Calculated properties

## Na3OCl (space group Pm-3m), on the lattice of Na3OBr
GW (G₀W₀@PBE) results
calculated minimum direct band gap: 3.479 eV